First-principles data

| Compound | Space group | Case | Method | Result |
|---|---|---|---|---|
| titanium phosphide TiP | #160 | - | DFT (PBEsol) | near-Fermi-level density of states (DOS, window half-width ≈ 0.2 eV) 0.342 states/eV per atom; average v_F 2.792 10⁵ m/s; unscreened plasma energy averaged over polarisation directions 2.068 eV; basal-plane Drude plasma energy ħω_p 2.273 eV; bulk resistivity × MFP, directional mean 34.03 10⁻¹⁶ Ω m²; basal-plane resistivity scaling figure of merit (ρ_0λ) 28.36 10⁻¹⁶ Ω m² |
| tungsten boride W2B | #140 | - | HSE12s | near-Fermi-level density of states (DOS, window half-width ≈ 0.2 eV) 0.438 states/eV per atom |
| scandium copper silicide ScCuSi | #189 | fixed ScRuSi cell | DFT (PBEsol) | near-Fermi-level density of states (DOS, window half-width ≈ 0.2 eV) 0.644 states/eV per atom |
| Sn3Si6C | #44 | ε_biax = +3% in the (001) plane, all other strains zero | TASK | near-Fermi-level density of states (DOS, window half-width ≈ 0.2 eV) 0.136 states/eV per atom |
| Ni2Te | P63/mmc | - | DFT (PBEsol) | near-Fermi-level density of states (DOS, window half-width ≈ 0.2 eV) 0.824 states/eV per atom |
| ordered Sn0.5Ge0.5 | #53 | ε_[010] = -1%, uniaxial | r2SCAN+D3(BJ) | near-Fermi-level density of states (DOS, window half-width ≈ 0.2 eV) 0.068 states/eV per atom; ΔE vs. the undeformed cell 0.844 meV atom⁻¹; σ (uniaxial, tension positive) -0.980 GPa |
| Ta2Nb2CN | #156 | under biaxial strain of +1% in the (0001) plane | DFT (PBEsol) | near-Fermi-level density of states (DOS, window half-width ≈ 0.2 eV) 0.384 states/eV per atom; ΔE vs. the undeformed cell 4.034 meV atom⁻¹; direction-averaged in-plane stress σ_ip (positive for tension) 4.848 GPa |
| iron copper sulfide FeCu4S4 | #121 | ε_[001] = +3%, uniaxial | DFT (PBEsol) | near-Fermi-level density of states (DOS, window half-width ≈ 0.2 eV) 0.350 states/eV per atom; spin polarization near E_F 86.64 %; maximum site-projected spin moment 2.913 μB; ΔE vs. the undeformed cell 3.112 meV atom⁻¹; σ (uniaxial, tension positive) 2.096 GPa |